First-principles data

Calculations on K2NiF4-type Ca2GeO4 in I4/mmm (+1.5% biaxial strain in the (100) plane) with HSE06+BSE yield a 589 nm reflectivity of 11.56 % and a real part of the complex refractive index at 589 nm of 2.030. Calculations on orthorhombic ZrTi2N in Cmmm, #65 with MS-B86bl yield an average volume per atom of 15.2 Å3/atom.